L10 NiCo / DFT (PBEsol) / DOS within ~0.4 eV of EF 1.175 states/eV per atom / spin polarisation near the Fermi level -69.96 % / maximum local spin moment 1.641 Bohr magnetons / energy relative to the ordered R-3m structure -1.584 meV atom⁻¹ [expt.: NiCo (Fm-3m): ordered moment 1.8 μB (for Co, neutron diffraction)]